Computed values

Formula & Symmetry & Case & Functional & Result & experiment \\
\hline
LiMgBO3 & P-1 & - & r2SCAN & crystal density 2.63 g/cc; signed distance to the hull of all other phases (positive above) -6 meV/atom; cohesive energy (E_coh) 5.71 eV/atom & - \\
Cs2OsO4Cl2 & R3m & - & r²SCAN+rVV10 & crystal density 3.81 g/cc; signed distance to the hull of all other phases (positive above) 45 meV/atom; cohesive energy (E_coh) 4.25 eV/atom & - \\
KCoCl3 & P4/mmm & - & r²SCAN+rVV10 & crystal density 3.09 g/cc; signed distance to the hull of all other phases (positive above) 82 meV/atom; cohesive energy (E_coh) 3.47 eV/atom & - \\
ReNF4 & I4 & - & r²SCAN+rVV10 & crystal density 5.72 g/cc; cohesive energy (E_coh) 4.58 eV/atom & - \\
Co3O4 (cobalt(II,III) oxide) & I222 & - & r²SCAN+U & crystal density 4.42 g/cc; signed distance to the hull of all other phases (positive above) 287 meV/atom & Co3O4 (cubic, Fd-3m): density 6.07 g/cm³ (298 K) \\
LiIn5S4 & F-43m & - & PBE & crystal density 3.11 g/cc; signed distance to the hull of all other phases (positive above) 30 meV/atom; cohesive energy (E_coh) 3.11 eV/atom & - \\
zircon (ZrSiO4) & - & - & r2SCAN & crystal density 4.63 g/cc; signed distance to the hull of all other phases (positive above) -40 meV/atom; cohesive energy (E_coh) 7.04 eV/atom & density 4.68 g/cm³ (zircon, theoretical density) \\
Lu7Ru2Te2 & Imm2 & - & PBE & crystal density 10.10 g/cc; signed distance to the hull of all other phases (positive above) -30 meV/atom; cohesive energy (E_coh) 5.00 eV/atom; N(EF) 0.75 per eV per atom & - \\
ScMnFe & Imma & - & r2SCAN & crystal density 5.55 g/cc; cohesive energy (E_coh) 4.03 eV/atom; N(EF) 1.051 per eV per atom & - \\
Ti3Fe2Co2Sn & R-3m & - & PBEsol & crystal density 7.84 g/cc; N(EF) 0.32 per eV per atom & - \\
CaBeB2C & Pnma & - & r2SCAN & crystal density 2.75 g/cc; signed distance to the hull of all other phases (positive above) 23 meV/atom; cohesive energy (E_coh) 5.52 eV/atom & - \\
cubic Laves phase NaPt2 & - & - & rev-vdW-DF2 & crystal density 12.83 g/cc; N(EF) 0.376 per eV per atom & - \\
CsTbZnSe3 & Cmcm & - & r²SCAN+rVV10 & crystal density 5.54 g/cc; signed distance to the hull of all other phases (positive above) -25 meV/atom & density 5.493 g/cm³ (orthorhombic, 153 K, X-ray density) \\
PtSeS & P3m1 & - & r²SCAN+rVV10 & crystal density 8.55 g/cc; signed distance to the hull of all other phases (positive above) 11 meV/atom; cohesive energy (E_coh) 4.37 eV/atom & - \\
YZrTaO6 & Pc & nonmagnetic calculation & r2SCAN & crystal density 6.88 g/cc; cohesive energy (E_coh) 7.44 eV/atom & - \\
RbCeTe2 & R-3m & - & r²SCAN+rVV10 & crystal density 5.02 g/cc; signed distance to the hull of all other phases (positive above) -133 meV/atom; cohesive energy (E_coh) 4.21 eV/atom & - \\